Calculated properties

monoclinic WO3 (space group P21/c, No. 14), Ir(W) / DD-RSH-CAM (remark: spin-orbit coupling matters here, and is left out; less sure for a partly filled d or f shell) / transition level above valence band (-1/-3) 2.75 eV / transition level below conduction band (-1/-3) 1.11 eV
OH-terminated m-HfO2(001) (7.6 bridging OH nm⁻²), Hf atom (in ClHf; bonded to Cl, and to 4 O of the surface) of the adsorbed product of the step O-H* + (O)2HfCl2* → (O)3HfCl* + HCl (earlier: HfCl4 binds at O-H and loses Cl as HCl, then the grafted group loses Cl as HCl to another O-H), surface coverage 0.95 nm⁻² / r2SCAN ΔSCF on r2SCAN+rVV10 geometries (remark: its lab check passed, but had no case like this; its calibration, in a metal, may not carry over; the product may have lower forms; less sure for a transition metal in a compound) / core-level Hf 4f7/2 binding energy (from the vacuum level of the adsorbate-free surface, calibrated to one measured line) 21.05 eV
BCl3 adsorbed on F-bearing α-quartz SiO2(0001) (9.7 F per nm²), undissociated, 0.70 molecules/nm² / HSE06-D3//r2SCAN+rVV10 (remark: not checked against measurements) / adsorption energy (negative if bound) -0.28 eV
gaseous OsF6, from the crystal with space group Pnma, 4 formula units per primitive cell / rev-vdW-DF2 (remark: a free molecule's electronic state is unsure) / dipole moment 0.00 D / lowest harmonic wavenumber 166 cm-1 / mean Os-F bond length 1.868 Å
interstitial Cl in amorphous In-Ga-Zn oxide (In:Ga:Zn = 2:1:2), at a site where it rests at charge -1 as a chloride ion, with Cl bonded to Zn at 2.36 Å, In at 2.58 Å, In at 2.83 Å, Fermi level at the conduction band minimum, against ½Cl2 / DD-PBE0 (remark: a learned potential made the glass; not checked against measurements; one site in one model; includes a lasting rearrangement of the glass) / formation energy (charge -1) -1.83 eV
amorphous-phase In2O3, O atom (bonded to 4 In; to 3 In without the defect; 3.97 Å from the defect) at interstitial H (charge -1; as a hydroxyl; nearest metals In at 2.4 Å, In at 2.5 Å, In at 2.7 Å, In at 2.9 Å and In at 2.9 Å) / LAK on r2SCAN geometries (remark: such values missed their lab check; a learned potential made the glass; it may ionize in a larger cell; metals trap two of the electrons, and in HSE06 such forms are almost never as stable as charge +1; includes a lasting rearrangement of the glass) / quadrupole coupling C_Q of ¹⁷O 3.10 MHz
GaN, Mn(Ga)-Ca(Ga) associate, charge +1, spin 1, about Cs symmetry, nucleus: Ga with 4 N at 1.88 to 2.08 Å, 3.31 Å from the atom with the most spin, mean of 2 alike / DD-PBE0 on HSE06 geometries / quadrupole coupling eQVzz/h of ⁶⁹Ga 32.4 MHz / net spin on the atom (in its Voronoi cell) 0.006 electrons
gaseous GaCl2(OiPr), name: dichloro(isopropoxo)gallium / G0W0@ωB97X-D3(BJ)//ωB97X-D3(BJ) (remark: not checked against measurements) / binding energy of occupied level 8 (counted from the highest, with levels of like energy grouped) 13.6 eV / binding energy of occupied level 9 (counted from the highest, with levels of like energy grouped) 13.8 eV / binding energy of occupied level 10 (counted from the highest, with levels of like energy grouped) 14.1 eV / binding energy of occupied level 11 (counted from the highest, with levels of like energy grouped) 15.0 eV / binding energy of occupied level 12 (counted from the highest, with levels of like energy grouped) 15.4 eV / binding energy of occupied level 13 (counted from the highest, with levels of like energy grouped) 15.8 eV
bare Cu(110) surface, band of the symmetric Cu-N stretch of N bonded to two C and two Cu (mixed with the motion of the slab's own bonds; one mode per cell) at the reacting site after the step SiMe3(NMe2) → SiMe3* + NMe2*, 1.1 nm² supercell / rev-vdW-DF2 (remark: not checked against measurements; the product may have lower forms) / infrared intensity (per cell, field normal to the surface) 0.4 km/mol
cubic Ag (space group Fm-3m, No. 225), nickel diffusion via vacancies, replacing silver, with a silver-site vacancy as its partner / optB86b-vdW on r2SCAN geometries / magnetic moment of Ni (at the transition state) 0.14 μB
amorphous Ga-Zn mixed oxide with a molar Ga-to-Zn ratio of 2:1, H atom (of a hydroxyl; nearest O at 0.966 and 2.19 Å; its O has Ga at 1.99 Å (which has 5 O), Ga at 2.01 Å (5 O)) at interstitial H (charge -1; as a hydroxyl; nearest metals Ga at 2.5 Å, Ga at 2.5 Å, Ga at 2.6 Å, Ga at 3.0 Å and Ga at 3.1 Å) / LAK on r2SCAN geometries (remark: such values missed their lab check, which had only other elements; a learned potential made the glass; metals trap two of the electrons; includes a lasting rearrangement of the glass) / quadrupole coupling C_Q of ²H 0.295 MHz / field-gradient asymmetry η 0.01
Al(acac)(CH3)2* → Al(acac)(CH3)* + CH3* step on ruthenium (10-11), acac: acetylacetonate / rev-vdW-DF2 (remark: this method missed its lab check) / activation barrier from the adsorbed reactant 0.11 eV / energy of the transition state relative to the gas-phase reactant -2.95 eV
SiH4* on TaSi2(10-12) (Si-terminated) with 15.7 F per nm² pre-adsorbed, 1.53 nm² surface supercell / r2SCAN+rVV10//rev-vdW-DF2 (remark: the same calculation in rev-vdW-DF2 missed its lab check on clean surfaces; the surface itself rearranges; the layer rearranges into a lower form than its reference; an adsorbed state may be short-lived; it may split as it lands; the layer has a lower arrangement that the search missed; the search may have missed a lower arrangement of the layer; may include a further rebuilding of the surface; the clean surface was searched harder than the layer; it binds differently on the clean surface) / change in adsorption energy from the clean surface (positive if weaker) 0.62 eV
bond-breaking step CH3OH* → CH2OH* + H* on chlorine-precovered iridium (111), 7.8 Cl nm⁻², 1.03 nm² surface supercell / optB88-vdW//rev-vdW-DF2 (remark: the same calculation in rev-vdW-DF2 missed its lab check on clean surfaces' barriers; the barrier may be too high, as the path starts above the reactants' lowest state; the layer rearranges into a higher form than its reference, and a lower one may exist; the search may have missed a lower arrangement of the layer) / energy of the transition state relative to the gas-phase reactant 0.46 eV / energy of the transition state less that on the clean surface, both relative to the gas 0.37 eV
intermediate species in Hf–O bond rupture via H3PO4 attack on Hf(OH)3-OHf(OH)3 (a molecular model of HfO2) in aqueous medium, 6 further explicit waters, etchant at 1 mol/L, a path on which the metal first binds the new group; at this point: with the bond whole and a new group other than water on the metal / B3LYP-D4/C-PCM / Hf-O distance (bond to the leaving group) 2.131 Å
zircon-type HfSiO4, Be(Hf) / r²SCAN / unpaired electrons (charge +2) 0.0 / unpaired electrons (charge -1) 1 / unpaired electrons (charge -2) 0.0
vapor-phase conversion of WH3(O)Cl and SiH4 into WH4(O) and SiH3Cl by exchange of ligands / ωB97X-D3(BJ) / W-Cl distance (reacting bond in the first reactant) 2.27 Å / W-Cl Mayer bond order (reacting bond in the first reactant) 1.09 / Hirshfeld charge on the W in the first reactant 0.56 e / Si-H distance (reacting bond in the second reactant) 1.48 Å / Si-H Mayer bond order (reacting bond in the second reactant) 0.96 / Hirshfeld charge on the Si in the second reactant 0.29 e
corundum (Al2O3), Zn(Al)-C(Al) associate, charge +2, spin 1, about C1 symmetry, nucleus: O with 4 Al at 1.88 to 2.05 Å, 4.48 Å from the atom with the most spin / PBEsol on HSE06 geometries / isotropic ¹⁷O hyperfine coupling a -8.71 MHz / axial ¹⁷O hyperfine coupling b (A∥ = a + 2b) -16.3 MHz / net spin on the atom (in its Voronoi cell) 0.202 electrons
clean Cu2O(111) surface, C atom (bonded to O and 2 C, and to O of the surface) of intact adsorbed hexafluoroacetylacetone (enol), surface coverage 0.81 nm⁻² / HSE06 ΔSCF on r2SCAN+rVV10 geometries (remark: not checked against measurements; another termination may be more stable; the surface is metastable, as it has a lower form; includes a rearrangement of the slab; at best metastable, as a reacted form is lower; less sure, as electrons probably drifted into a level that the hole pulls down) / core-level C 1s binding-energy shift (relative to C bonded to O and 2 C in gaseous Hhfac, 1.23, 1.43 and 1.54 Å from its heavy neighbours) -1.12 eV
CH3* on hfac-precovered Rh(211) (1.7 hfac/nm²), 1.78 nm² cell, hfac: hexafluoroacetylacetonate / rev-vdW-DF2 (remark: the layer has a lower arrangement that the search missed; the search may have missed a lower arrangement of the layer) / net Bader charge on the adsorbate -0.12 e / work function change on adsorption -0.10 eV / highest harmonic wavenumber of the adsorbate 3030 cm-1
amorphous 1:4:1 indium-gallium-zinc oxide, O atom (bonded to 1 In, 1 Ga and 1 Zn at 1.83 to 2.06 Å), pristine structure from quench run 7 / HSE06 on r2SCAN geometries (remark: such values missed their lab check; a learned potential made the glass) / quadrupole coupling C_Q of ¹⁷O 5.16 MHz
the gas-phase oxidative addition Pt(CH3)2(CO)2 + HI → PtH(CH3)2I(CO)2 / transition-state theory with Eckart tunneling on ωB97M-V//ωB97X-D3(BJ) (remark: this method missed its lab check on rates; may be far slower at low pressure) / log10 of the reaction probability per collision (100 °C, high-pressure limit) -15.6 / log10 of the reaction probability per collision (200 °C, high-pressure limit) -13.1 / log10 of the reaction probability per collision (300 °C, high-pressure limit) -11.5 / log10 of the reaction probability per collision (400 °C, high-pressure limit) -10.4
reaction Co(tmeda)Cl2(g) → Co(s) + CH3N(CH3)CHCHN(CH3)CH3(g) + Cl2(g) + H2(g), tmeda: tetramethylethylenediamine / RPBE//rev-vdW-DF2 (remark: this method missed its lab check, putting depositions too far uphill) / electronic reaction energy 3.19 eV / reaction free energy with each gas at 1 bar (200 °C) 1.57 eV / reaction free energy with each gas at 1 bar (300 °C) 1.30 eV / reaction free energy with each gas at 1 bar (400 °C) 1.02 eV
B at the Σ13(431)[-111] symmetric tilt GB in bcc W, interstitial solute, areal density 0.98 nm⁻² / PBEsol + Landauer transport (remark: the same calculation in r2SCAN missed its lab check on pure metals' clean boundaries; the functionals differ widely on the added resistance; may not be converged) / specific resistance added to the clean boundary's -0.010 fΩ m² / specific resistance 1.31 fΩ m² / mean electron reflection probability 54.3 % / Landauer conductance per area 0.4144 ×10¹⁵ S/m²
amorphous In-Ga oxide (In:Ga = 1:2), O atom (neighbours Ga at 1.82 Å (which has 4 O), In at 2.12 Å (6 O), In at 2.15 Å (6 O)), defect-free, quenched sample 6, 1 eV broadening, energy scale calibrated to ZnO's measured peak / r2SCAN with half a core hole (remark: such values missed their lab check; a learned potential made the glass) / peak energy of the O K-edge absorption (5th of 5 peaks) 547.0 eV
WF6(ads) → WF5(ads) + F(ads) on WSi2(112) (tetragonal, Si termination, W precoverage 18.5 nm⁻²), 1.24 nm² surface supercell / RPBE//rev-vdW-DF2 (remark: the layer is metastable; only an estimate, as no saddle converged; it binds differently on the clean surface; the clean surface's value is doubtful) / energy of the transition state less that on the clean surface, both relative to the gas -3.13 eV
oxidation of the Ge–Ge bond in the Ge model cluster Ge(OH)2F-GeH3 by aqueous H2O2, 3 additional explicit water molecules, 1 M etchant, stepwise oxidation / r2SCAN-D4/SMD//B3LYP-D4 (remark: this method missed its lab check; ωB97M-V's barriers for Ge and SiGe are far above those from measured etch rates) / Gibbs energy barrier at 25 °C (largest rise from the reactants or any minimum reached first) 59.7 kJ/mol / log10 of the Eyring rate per bond in s⁻¹ (25 °C, 1 mol/L of etchant) 2.3
zircon (ZrSiO4), H(i)-P(Si) associate, charge 0, atom: P with 1 H at 1.39 Å and 4 O at 1.61 to 1.67 Å, part of the defect / PBEsol ΔSCF on r2SCAN geometries (remark: such values missed their lab check, which had only other elements) / core-level P 2p binding-energy shift (relative to P on Si's site at charge +1) -1.31 eV
alpha-Ga2O3 (space group R-3c), Sr on Ga's site / r2SCAN with HSE06 band edges + a polaron self-interaction correction (remark: the host's gap may be too narrow; the carriers probably lie mostly on the host's atoms; this method missed its lab check) / transition level above valence band (0/-1) 1.54 eV / transition level below conduction band (0/-1) 3.10 eV
near-interface oxygen vacancy in the Al2O3/In-terminated InP(001) stack, 0.1 Å into the amorphous Al2O3 from interface 1, the upper cation-terminated (001) face of InP against Al2O3, total charge 0, reaction: the O vacancy + H2 → 2 H on its cations / RPBE (remark: one path at one site in one model; not checked against measurements) / energy of the initial state relative to the neutral site alone and H2 in the gas 1.16 eV / energy of the transition state relative to the neutral site alone and H2 in the gas 2.11 eV
m-ZrO2, Va(O)-Al(Zr) associate, charge 0, spin 1/2, on the O site with 3 Zr at a mean 2.09 Å, about C1 symmetry, nucleus: Zr with 6 O at 2.04 to 2.26 Å, with the most spin / r2SCAN on HSE06 geometries / net spin on the atom (in its Voronoi cell) 0.347 electrons
trigonal Ni2Al3 (space group P-3m1, No. 164), gold diffusion via vacancies, replacing aluminum, with an aluminum-site vacancy as its partner / r²SCAN / Bader charge of Au (at the transition state) -1.07 e / magnetic moment of Au (at the transition state) 0 μB / relaxation volume (at the transition state) 1.0 Å³ / shortest Au-Ni distance (at the transition state) 2.47 Å / shortest Au-Al distance (at the transition state) 2.66 Å